Crystal & System & Method & Remark & Result \\
\hline
hydroxylated monoclinic HfO2(-111), with 2.3 terminal OH and 2.3 bridging OH per nm² & band of the bend of OH bonded to Hf (one mode per cell) at the reacting site before the step O-H* + SiMe3(NMe2) → O-SiMe3* + HNMe2, 1.3 nm² cell & r2SCAN+rVV10 & not checked against measurements & infrared intensity per cell for polarization perpendicular to the surface 26 km/mol \\
a Si dangling bond (backed by two O and one Si) near the interface of SiO2 on Si(111) & 1.4 Å into the amorphous SiO2 from interface 1, total charge +1, reaction: Si-H + H on an anion → bare Si + H2 & r²SCAN & one path at one site in one model; the reactants have a lower arrangement; the same calculation in HSE06 missed its lab check & E(initial) w.r.t. isolated neutral DB + gas-phase H₂ + hole at E_VBM(Si) -0.54 eV \\
HNMe2 adsorbed on Si(111), with one CH3 on each top Si atom & not dissociated, surface concentration 0.87E14 cm-2 & RPBE-D3//r2SCAN+rVV10 & not checked against measurements & E_ads (negative for stable adsorption) -0.26 eV \\
second transition state in the aqueous cleavage of the Si-N bond of Si(NH2)3-N(SiH3)2 (a cluster model of silicon nitride) by OH⁻ with N(CH3)4⁺ & 3 further explicit waters, etchant at 1 mol/L, its parts already together, associative path; at this point: Si-N breaks and H transfer & B3LYP-D4/C-PCM & - & Si–N distance to the leaving group 2.487 angstrom; imaginary-mode frequency νi (magnitude) 151 cm^-1 \\
a-SiN:H with 20 at.% H (Si₄₄N₆₂H₂₆ model) & reaction Si-N + H2O → Si-OH + H-N of one molecule with one Si-N bond, at one 1.79 Å bond picked for a low transition state and for a low product, with the attacked Si bonded to 1 H and 3 N, and the leaving N to 1 H and 2 Si at angles of 109° and 136° to the bond & r2SCAN on r2SCAN+rVV10 geometries & barely checked against measurements; the glass is a bond-switching model; probably about 0.2 eV too low, to judge by coupled cluster on molecules; includes a lasting rearrangement of the glass & reaction barrier measured from the free molecule and the empty glass 0.14 eV \\
dissociative electron attachment to gas-phase IrOF₄ yielding IrOF₃⁻ + F & - & PBE0-D3(BJ)//ωB97X-D3(BJ) & not checked against measurements; a ground state's spin is unsure & thermodynamic threshold (T = 0 K) -1.51 eV \\
bare anatase TiO₂(101) & etch step *Ti + *OH + HF(g) → *Ti-F + H2O(g) (HF turning OH into H2O; once the site has reacted with 1 HF), 1.16 nm² supercell & rev-vdW-DF2//r2SCAN+rVV10 & not checked against measurements; a better way to the gas may need less & desorption energy (E_des) of the gas-phase product 0.73 eV \\
reaction [NiCl₃(H₂O)₃]⁻ + Cl⁻ ⇌ [NiCl₄(H₂O)₂]²⁻ + H₂O in aqueous solution & - & ωB97M-V/SMD//B3LYP-D4 with no outer waters & this method missed its lab check; the method's mean absolute error on like measurements is 8.1 log units; a species may have a lower form & log K for binding at 25 °C -0.9; ΔrG° at 25 °C 5.0 kJ mol⁻¹ \\
hydroxylated (0001) surface of α-Al₂O₃ with a bridging OH density of 15.3 nm⁻² & reaction O-H* + AlMe2(OiPr) → O-AlMe(OiPr)* + CH4 (first ligand exchange), 1.37 nm² supercell & ωB97M-V//r2SCAN+rVV10 & r2SCAN+rVV10 missed its lab check on barriers & activation barrier relative to the adsorbed state 0.92 eV; ETS − E(separated reactants) -1.32 eV; energy barrier of the reverse surface reaction, from adsorbed products 1.44 eV \\
dipolar dissociation (DD) channel e⁻ + ZnClBr → Cl⁻ + [ZnBr]⁺ + e⁻ (gas phase) & - & PBE0-D3(BJ)//ωB97X-D3(BJ) & not checked against measurements & thermodynamic threshold (T = 0 K) 9.49 eV \\
gaseous SiH3Ph & name: phenylsilane & PBE0-D3(BJ)//ωB97X-D3(BJ) & not checked against measurements & IP_vert 9.14 eV; first adiabatic ionization energy 8.92 eV \\
amorphous In-Ga-Zn-O (In:Ga:Zn = 1:3:2) & O atom (bonded to 1 In, 1 Ga and 1 Zn; 3.31 Å from the defect) at an O vacancy (charge 0; the missing O was bonded to 3 In and 1 Ga; nearest metals Ga at 1.7 Å, In at 2.2 Å, In at 2.5 Å, In at 2.6 Å and Zn at 3.1 Å) & HSE06 on r2SCAN geometries & such values missed their lab check; a learned potential made the glass & ¹⁷O C_Q 5.91 MHz \\
gas-phase dissociative electron attachment e⁻ + Ta(OMe)4 → Ta(OMe)3⁻ + OCH3 & - & B2GP-PLYP-D3(BJ)//ωB97X-D3(BJ) & not checked against measurements; spin-contaminated & thermodynamic threshold (T = 0 K) 4.39 eV \\
clean molybdenum (110) surface & tricarbonyl(cycloheptatriene)molybdenum adsorbed on a full inhibitor layer of butanal (bound by butanal → C4H7O* + ½ H2; 5.9 per nm²), less one molecule per cell,, 1.54 nm² slab cell, gas phase at 10 Pa & transition-state theory on rev-vdW-DF2//r2SCAN+rVV10 & not checked against measurements; with estimated vibrations & log10 of the equilibrium site occupancy (fraction of sites) by the intact molecule at 250 °C, neglecting reactions -9.7 \\
H_i in a-In-Ga-O (In:Ga = 3:1) & 180-atom supercell, sample 4, EF at the CBM, referenced to ½H₂ & HSE06 (relaxed in HSE06) & a learned potential made the glass; the activation energy is too high, to judge by measurements & ΔEf(min) + ΔEm(long-range) for charge state +1 0.02 eV \\
clean TiN(100) & tetrakis(dimethylamido)molybdenum adsorbed on a full inhibitor layer of acetic acid (bound by AcOH → C2H3O2* + ½ H2; 5.6 per nm²), less one molecule per cell,, surface cell area 1.78 nm² & transition-state theory on rev-vdW-DF2//r2SCAN+rVV10 & not checked against measurements; its electronic state is in doubt; with estimated vibrations & Arrhenius E_des for intact molecular desorption at 250 °C 0.80 eV; log10 of the first-order rate constant for molecular desorption in s⁻¹ at 150 °C 9.1; log10 of the first-order rate constant for molecular desorption in s⁻¹ at 250 °C 11.0; log10 of the first-order rate constant for molecular desorption in s⁻¹ at 350 °C 12.2 \\